We ran phonons at Γ and the response to a field (r2SCAN+rVV10) on BaCuScTe3 (barium copper scandium telluride) (Cmcm) and found that its static permittivity, as AMSET was given it is 19.3 and its polar phonon's effective energy is 21 meV. We ran phonons at Γ and the response to a field (r2SCAN) on BaSnGe3O9 (P-6c2) and found that its static permittivity, as AMSET was given it is 8.8 and its polar phonon's effective energy is 41 meV. When LaAgOS (P4/nmm) (temperature: 900, bands: hse06, carriers: holes, doping: 19) is calculated with phonons at Γ and the response to a field (r2SCAN), the static permittivity, as AMSET was given it is 26.4 and the polar phonon's effective energy is 37 meV. When ordered Cd0.2Zn0.8Se (I-4m2) is calculated with phonons at Γ and the response to a field (r2SCAN), the static permittivity, as AMSET was given it is 9.7 and the polar phonon's effective energy is 29 meV.